Simulation summary

formula, system, theory, remark, result
the reaction RuCp2* → Ru(Cp)* + (Cp)* on Ru(0001) precovered with 10.1 H per nm², 1.59 nm² cell, rev-vdW-DF2, this method missed its lab check on clean surfaces' barriers; the search may have missed a lower arrangement of the layer; DFT didn't follow the whole path, activation energy from the adsorbed reactant 1.34 eV; apparent activation energy relative to the gas-phase reactant 0.46 eV
"detachment of CO from surface-bound Rh(CO), with both CO and Rh staying adsorbed, on Rh(211)", -, optB88-vdW//rev-vdW-DF2, the same calculation in rev-vdW-DF2 missed its lab check, activation energy from the adsorbed reactant 0.19 eV